In₄AsP₃ in Pm3̄m, cubic by PET-OMAD-S (machine-learned potential) → polycrystalline shear wave velocity 2.395 km s⁻¹, elastic-constant Debye temperature T_D 289.0 K
W3Mo in Cmmm, on the lattice of W3Cr by DFT (r2SCAN) → mean nearest-neighbour distance 2.662 angstrom, average Mo-site bond length (14 nearest neighbors) 2.860 angstrom
Ta2TiMo9 in Immm by DFT (r2SCAN) → density ρ 11.06 g/cm³, mean nearest-neighbour distance 2.738 angstrom, lattice parameter a 4.484 angstrom, lattice parameter b 6.339 angstrom, lattice parameter c 13.46 angstrom, Ta–neighbour distance averaged over the 8 closest atoms 2.749 angstrom
AlBAs2 in R3m by TPSS → volume 18.6 Å³ per atom
YWB₄ in P6/mmm, hexagonal by DFT (r2SCAN) → D(E) averaged from about 0.2 eV below to about 0.2 eV above E_F 0.250 states/eV per atom, unscreened plasma energy averaged over polarisation directions 6.070 eV, ω_p (basal plane) 6.513 eV, c-axis Drude plasma frequency 5.069 eV, bulk resistivity × MFP, directional mean 10.45 10⁻¹⁶ Ω m², (ρλ)_ab 9.271 10⁻¹⁶ Ω m²
ZrZnSb₂ in Amm2, orthorhombic, using the ZrAlSb₂ cell parameters by MS-PBEl → D(E) averaged from about 0.2 eV below to about 0.2 eV above E_F 0.606 states/eV per atom
SrS3 in Pc by DFT (r2SCAN) → density ρ 3.029 g/cm³, mean nearest-neighbour distance 2.313 angstrom, lattice parameter a 5.211 angstrom, lattice parameter b 7.018 angstrom, lattice parameter c 7.107 angstrom, lattice parameter β (conventional cell) 129.2 °
Ta₃W₂Mo in P2/m, monoclinic by hybrid DFT (HSE06) → formation energy from the elements -0.06 eV per atom